Within r2SCAN, with the LDA for the positron, unrelaxed, ScPd6Bi in No. 123 (vacancy: Pd2) is found to have a positron lifetime with Pd2 missing of 184 ps.